First-principles data

r²SCAN gives AlInCu2Ni2Zr2 (space group P-4m2, #115) an occupation n_5s per In atom of 1.2, a centroid of the occupied In 5s PDOS (EF = 0) of -6.65 eV, an occupation n_5p per In atom of 2.7, a centroid of the occupied In 5p PDOS (EF = 0) of -3.05 eV, an occupation n_3p per Al atom of 2.7 and a centroid of the occupied Al 3p PDOS (EF = 0) of -3.07 eV. r²SCAN gives Sc2S3O9 (space group P6_3/m, #176) an occupation n_3d per Sc atom of 1.2, a centroid of the occupied Sc 3d PDOS (E_VBM = 0) of -3.89 eV, an occupation n_3p per S atom of 2.0, a centroid of the occupied S 3p PDOS (E_VBM = 0) of -4.96 eV, an occupation n_2p per O atom of 4.9 and a centroid of the occupied O 2p PDOS (E_VBM = 0) of -3.39 eV. r²SCAN gives RuFeMg2As2 (space group C2/m, #12) an occupation n_3d per Fe atom of 6.7, a centroid of the occupied Fe 3d PDOS (EF = 0) of -3.20 eV, an occupation n_4d per Ru atom of 7.6, a centroid of the occupied Ru 4d PDOS (EF = 0) of -2.67 eV, an occupation n_4s per As atom of 1.7 and a centroid of the occupied As 4s PDOS (EF = 0) of -12.30 eV. r²SCAN gives WMgO4 (space group P2/c, #13) an occupation n_5d per W atom of 3.0, a centroid of the occupied W 5d PDOS (E_VBM = 0) of -4.18 eV, an occupation n_2p per O atom of 5.0 and a centroid of the occupied O 2p PDOS (E_VBM = 0) of -2.36 eV. r2SCAN+U predicts that Fe2Ge3O8 (space group C2/m, #12) has an occupation n_2p per O atom of 5.1 and a centroid of the occupied O 2p PDOS (E_VBM = 0) of -4.49 eV. r2SCAN+rVV10 gives Ga2La2Se (space group R-3m, #166) an occupation n_5d per La atom of 2.0, a centroid of the occupied La 5d PDOS (EF = 0) of -2.46 eV, an occupation n_4f per La atom of 0.1, a centroid of the occupied La 4f PDOS (EF = 0) of -2.06 eV, an occupation n_4s per Ga atom of 1.0 and a centroid of the occupied Ga 4s PDOS (EF = 0) of -6.61 eV. r2SCAN+rVV10 predicts that Pd(NH3)4Cl2·4NH3 (space group P2_1/c, #14) has an occupation n_3p per Cl atom of 5.7 and a centroid of the occupied Cl 3p PDOS (E_VBM = 0) of -1.44 eV. r2SCAN+U+rVV10 predicts that V5MnI12 (space group C2/m, #12) has an occupation n_3d per Mn atom of 5.2, a centroid of the occupied Mn 3d PDOS (E_VBM = 0) of -4.31 eV, an occupation n_3d per V atom of 3.7, a centroid of the occupied V 3d PDOS (E_VBM = 0) of -0.86 eV, an occupation n_5p per I atom of 5.4 and a centroid of the occupied I 5p PDOS (E_VBM = 0) of -2.54 eV. r2SCAN+U gives Np3SrRb4O12 (space group Im-3m, #229) an occupation n_4p per Rb atom of 5.9, a centroid of the occupied Rb 4p PDOS (E_VBM = 0) of -8.94 eV, an occupation n_6d per Np atom of 1.7, a centroid of the occupied Np 6d PDOS (E_VBM = 0) of -2.91 eV, an occupation n_5f per Np atom of 3.6 and a centroid of the occupied Np 5f PDOS (E_VBM = 0) of -1.31 eV. r²SCAN gives In5CuIrLa (space group Imm2, #44) an occupation n_3d per Cu atom of 9.7, a centroid of the occupied Cu 3d PDOS (EF = 0) of -3.48 eV, an occupation n_5s per In atom of 1.1, a centroid of the occupied In 5s PDOS (EF = 0) of -6.02 eV, an occupation n_5p per In atom of 2.1 and a centroid of the occupied In 5p PDOS (EF = 0) of -3.57 eV. r²SCAN predicts that Pd8SiAs2 (space group C2/m) has an occupation n_4p per As atom of 3.4 and a centroid of the occupied As 4p PDOS (EF = 0) of -5.01 eV. r²SCAN predicts that K2NaZnB5O10 (space group C2/c) has an occupation n_2p per O atom of 5.0 and a centroid of the occupied O 2p PDOS (E_VBM = 0) of -2.87 eV.